Computed values

crystal  space group  functional  calculated bandgap energy [eV]
CsBO2  R-3c  HSE  5.6